1. BaF2 (Fm-3m), fluorite-type structure, in tension along [111], other stresses relaxed: r²SCAN transverse strain (perpendicular to the load and to [1-10], at 1% tensile strain) -0.3 %, transverse strain (perpendicular to the load and to [1-10], at 2.5% tensile strain) -0.8 %, transverse strain (perpendicular to the load and to [1-10], at 5% tensile strain) -1.4 %, transverse strain (perpendicular to the load and to [1-10], at 7.5% tensile strain) -2.0 %, transverse strain (perpendicular to the load and to [1-10], at 10% tensile strain) -2.6 %, transverse strain (perpendicular to the load and to [1-10], at 12.5% tensile strain) -3.0 %
2. SiC (P63mc), wurtzite phase, under uniaxial tensile stress in the [0001] direction: r²SCAN transverse strain (perpendicular to the load and to [2-1-10], at 15% tensile strain) -0.3 %, transverse strain (perpendicular to the load and to [2-1-10], at 16.2% tensile strain) -0.3 %, transverse strain (perpendicular to the load and to [2-1-10], at 17.5% tensile strain) -0.3 %
3. CuBe (Pm-3m), in tension along [111], other stresses relaxed: r²SCAN (remark: past the first instability in r2SCAN) transverse strain (perpendicular to the load and to [1-10], at 12.5% tensile strain) -2.1 %, transverse strain (perpendicular to the load and to [1-10], at 15% tensile strain) -2.5 %, transverse strain (perpendicular to the load and to [1-10], at 17.5% tensile strain) -3.1 %, transverse strain (perpendicular to the load and to [1-10], at 20% tensile strain) -3.5 %, transverse strain (perpendicular to the load and to [1-10], at 22.5% tensile strain) -4.0 %, transverse strain (perpendicular to the load and to [1-10], at 25% tensile strain) -4.5 %
4. InP (F-43m), ordered alloy with Te on 1 of 8 P sites, neutral In8P7Te cell of symmetry F-43m, in tension along [111], other stresses relaxed: r²SCAN transverse strain (perpendicular to the load and to [1-10], at 15% tensile strain) -2.8 %, transverse strain (perpendicular to the load and to [1-10], at 16.7% tensile strain) -2.9 %, transverse strain (perpendicular to the load and to [1-10], at 17.5% tensile strain) -2.9 %, transverse strain (perpendicular to the load and to [1-10], at 18.8% tensile strain) -2.9 %, transverse strain (perpendicular to the load and to [1-10], at 20% tensile strain) -2.7 %
5. ruthenium oxide RuO2 (P42/mnm), rutile type, tensile loading in the [001] direction, transverse and shear stresses relaxed: r²SCAN (remark: past the first instability in r2SCAN) transverse strain (along [100], at 15% tensile strain) -3.5 %, transverse strain (along [100], at 17.5% tensile strain) -3.8 %, transverse strain (along [100], at 20% tensile strain) -4.1 %, transverse strain (along [100], at 21.2% tensile strain) -4.2 %, transverse strain (along [100], at 22.5% tensile strain) -4.3 %, transverse strain (along [100], at 23.8% tensile strain) -4.4 %
6. titanium oxide TiO2 (I41/amd), anatase structure, uniaxial tension along [110], all other stress components relaxed: r²SCAN (remark: past the first instability in r2SCAN) transverse strain (perpendicular to the load and to [001], at 22.5% tensile strain) -7.0 %, transverse strain (perpendicular to the load and to [001], at 25% tensile strain) -7.4 %, transverse strain (perpendicular to the load and to [001], at 27.5% tensile strain) -7.7 %, transverse strain (perpendicular to the load and to [001], at 30% tensile strain) -7.9 %, transverse strain (perpendicular to the load and to [001], at 32.5% tensile strain) -8.1 %, transverse strain (perpendicular to the load and to [001], at 35% tensile strain) -8.2 %
7. W (Im-3m), ordered alloy with Al substituting for 1 of 16 W atoms, W15Al cell in Pm-3m, no net charge, uniaxial-stress tension in [100], other stress components zero: r²SCAN transverse strain (perpendicular to the load and to [010], at 1% tensile strain) -0.3 %, transverse strain (perpendicular to the load and to [010], at 2.5% tensile strain) -0.7 %, transverse strain (perpendicular to the load and to [010], at 5% tensile strain) -1.4 %, transverse strain (perpendicular to the load and to [010], at 7.5% tensile strain) -2.1 %, transverse strain (perpendicular to the load and to [010], at 10% tensile strain) -2.9 %, transverse strain (perpendicular to the load and to [010], at 12.5% tensile strain) -3.7 %
8. PtAl2 (Fm-3m), fluorite-type structure, in compression along [100], other stresses relaxed: r²SCAN transverse strain (along [010], at 0.8% compressive strain) 0.3 %, transverse strain (along [010], at 2% compressive strain) 0.8 %, transverse strain (along [010], at 4% compressive strain) 1.5 %, transverse strain (along [010], at 6% compressive strain) 2.3 %, transverse strain (along [010], at 8% compressive strain) 3.0 %, transverse strain (along [010], at 10% compressive strain) 3.8 %
9. BN (P63mc), wurtzite phase, under uniaxial tensile stress in the [0001] direction: r²SCAN transverse strain (perpendicular to the load and to [2-1-10], at 12.5% tensile strain) -0.9 %